{"compound": "Cu7 Na5 O6", "space_group": "Immm, #71", "method": "HSE06 hybrid DFT", "mean atomic volume [Å³ per atom]": 15}
{"compound": "ordered Cd0.5Zn0.5O", "space_group": "Pna21, #33", "method": "r2SCAN meta-GGA", "mean atomic volume [Å³ per atom]": 14}
{"compound": "Zr2BSe", "space_group": "R-3m", "method": "r2SCAN meta-GGA", "mean atomic volume [Å³ per atom]": 18}
{"compound": "Mg2 O8 P2 Sr1", "space_group": "P-3, #147", "method": "r2SCAN meta-GGA", "mean atomic volume [Å³ per atom]": 14}
{"compound": "ordered Mg1.5Cd0.5Zn2Si3As6S", "space_group": "R3, #146", "method": "r2SCANh", "mean atomic volume [Å³ per atom]": 22}
{"compound": "H3 Li2 Pd1", "space_group": "Cmmm, #65", "method": "r2SCAN meta-GGA", "mean atomic volume [Å³ per atom]": 8}
{"compound": "Al2 Cu2 Si1 Sr1", "space_group": "Cmmm, #65", "method": "DFT (PBEsol)", "mean atomic volume [Å³ per atom]": 17}
{"compound": "CaMnSiS4", "space_group": "Ama2", "method": "r2SCAN meta-GGA", "mean atomic volume [Å³ per atom]": 22}
{"compound": "GeTaS3", "space_group": "Pnma", "method": "r2SCAN meta-GGA", "mean atomic volume [Å³ per atom]": 22}
{"compound": "Ba1 Ga1 Zn1", "space_group": "P-6m2, #187", "method": "r2SCAN meta-GGA", "mean atomic volume [Å³ per atom]": 29}
{"compound": "Cd2 Hg1 Po1 Te2", "space_group": "P3m1, #156", "method": "r2SCAN+rVV10", "mean atomic volume [Å³ per atom]": 36}
{"compound": "Mo1 Si1 Tc1", "space_group": "P-62m, #189", "method": "r2SCAN meta-GGA", "mean atomic volume [Å³ per atom]": 14}